Simulation summary

| Compound | Method | Remark | Barrier height from the adsorbed reactant to the transition state [eV] |
|---|---|---|---|
| elementary step MoOBr₃* + * → MoBr₃* + O* on Mo(110) | RPBE//rev-vdW-DF2 | a reactant or product has no intact minimum; further bonds break past the saddle | 0.64 |
| elementary step CH₃C(O)O* + * → CH₂C(O)O* + H* on Ru(0001) | optB88-vdW//rev-vdW-DF2 | the same calculation in rev-vdW-DF2 missed its lab check | 0.95 |